crystal; symmetry; system; functional; result
V2TiHfC2N2; #123; 1 + 1 superlattice; PET-OMat-S (machine-learned potential); "VRH shear modulus G 178.1 GPa; VRH-averaged elastic modulus E 436.5 GPa; elastic tensor component C11 468.4 GPa; elastic tensor component C12 167.9 GPa; elastic tensor component C13 122.1 GPa; elastic tensor component C33 635.0 GPa"
ZnHgSeS; #160; 1 + 1 superlattice; MACE-MPA-0 (machine-learned potential); "VRH shear modulus G 17.54 GPa; VRH-averaged elastic modulus E 47.00 GPa; elastic tensor component C11 73.51 GPa; elastic tensor component C12 32.16 GPa; elastic tensor component C13 34.32 GPa; elastic tensor component C33 95.11 GPa"
AlGaSbAs; #8; 2 + 2 superlattice; PET-MAD-S 1.6 (machine-learned potential); "VRH shear modulus G 34.22 GPa; VRH-averaged elastic modulus E 85.72 GPa; highest Γ-point phonon frequency of the simulation cell 348.2 cm-1; Hill-averaged Poisson ratio 0.253; Vickers hardness H_V from an empirical formula 5.167 GPa; longitudinal acoustic velocity (polycrystalline average) 4.689 km/s"
Zn4SeSTe2; P3m1; 1 + 1 superlattice; PET-OMat-S (machine-learned potential); "VRH shear modulus G 22.46 GPa; VRH-averaged elastic modulus E 58.71 GPa; elastic tensor component C11 82.79 GPa; elastic tensor component C12 40.02 GPa; elastic tensor component C13 27.54 GPa; elastic tensor component C33 100.4 GPa"
Ag2La; #191; -; PET-OMat-S (machine-learned potential); "VRH shear modulus G 13.76 GPa; VRH-averaged elastic modulus E 37.80 GPa; elastic tensor component C11 91.86 GPa; elastic tensor component C12 62.25 GPa; elastic tensor component C13 43.17 GPa; elastic tensor component C33 41.56 GPa"
PtTiSe2Te2; #156; 1 + 1 superlattice; PET-MAD-S 1.6 (machine-learned potential); "VRH shear modulus G 18.32 GPa; VRH-averaged elastic modulus E 46.16 GPa; elastic tensor component C11 91.80 GPa; elastic tensor component C12 26.95 GPa; elastic tensor component C13 16.52 GPa; elastic tensor component C33 30.31 GPa"
TaWMo4; Cmme; 2 + 2 superlattice; EAM (force field); "VRH shear modulus G 117.0 GPa; VRH-averaged elastic modulus E 305.6 GPa; Hill-averaged Poisson ratio 0.306; longitudinal acoustic velocity (polycrystalline average) 5.684 km/s; polycrystalline transverse sound velocity 3.008 km/s; Debye temperature from elastic constants 397.1 K"
ZnMgCd2SeTe3; #25; 2 + 2 superlattice; PET-OMat-S (machine-learned potential); "VRH shear modulus G 15.46 GPa; VRH-averaged elastic modulus E 40.88 GPa; Hill-averaged Poisson ratio 0.322; longitudinal acoustic velocity (polycrystalline average) 3.436 km/s; polycrystalline transverse sound velocity 1.761 km/s; Debye temperature from elastic constants 184.4 K"
Ta3Ti3BSi2; P-62m; 1 + 1 superlattice; PET-OMAD-S (machine-learned potential); "VRH shear modulus G 94.79 GPa; VRH-averaged elastic modulus E 240.1 GPa; elastic tensor component C11 318.2 GPa; elastic tensor component C12 123.0 GPa; elastic tensor component C13 107.2 GPa; elastic tensor component C33 245.4 GPa"
ordered GaSb0.5As0.5; #115; 3 + 3 superlattice; PET-OMAD-S (machine-learned potential); "VRH shear modulus G 30.55 GPa; VRH-averaged elastic modulus E 77.37 GPa; Hill-averaged Poisson ratio 0.266; Vickers hardness H_V from an empirical formula 4.613 GPa; longitudinal acoustic velocity (polycrystalline average) 4.188 km/s; polycrystalline transverse sound velocity 2.363 km/s"
MoCrW2N4; #164; 1 + 1 superlattice; MACE-MPA-0 (machine-learned potential); "VRH shear modulus G 185.9 GPa; VRH-averaged elastic modulus E 484.3 GPa; highest Γ-point phonon frequency of the simulation cell 622.4 cm-1; Hill-averaged Poisson ratio 0.303; longitudinal acoustic velocity (polycrystalline average) 7.320 km/s; polycrystalline transverse sound velocity 3.895 km/s"
NbTaCN; #156; 2 + 2 superlattice; SevenNet-0 (machine-learned potential); "VRH shear modulus G 82.38 GPa; VRH-averaged elastic modulus E 224.6 GPa; highest Γ-point phonon frequency of the simulation cell 640.7 cm-1"